Calculated properties

Compound  Case  Theory  Remark  Stable charge state with the Fermi level at the VBM of monolayer MoS2 [e]  Ground-state defect charge q with εF at the monolayer MoS2 conduction-band minimum [e]
interstitial O near the interface of amorphous Al2O3 on monolayer MoS2  2.1 Å into the amorphous Al2O3 from interface 1, bonded to 1 Al + 1 O at charge +2, bonded to 2 Al + 1 H at charge -2  TASK  one site in one model; shallow levels aren't counted; the defect moves or rebonds away from this site  0.00  -2
H_i near the a-SiO2/1L-MoS2 interface  0.4 Å into the monolayer MoS2 from interface 1, bonded to 1 O at charge +1, bonded to 1 H at charge -1  r2SCAN+rVV10  one site in one model; shallow levels aren't counted; includes a wider rearrangement of the stack; the defect moves or rebonds away from this site; its depth differs with its charge  1  -1
O_i near the a-HfO2/1L-MoS2 interface  0.4 Å into the monolayer MoS2 from interface 1, bonded to 3 Hf at charge +1, bonded to 3 Hf at charge -2  HISS  one site in one model; shallow levels aren't counted; includes a wider rearrangement of the stack; the defect moves or rebonds away from this site; its depth differs with its charge  0.00  -2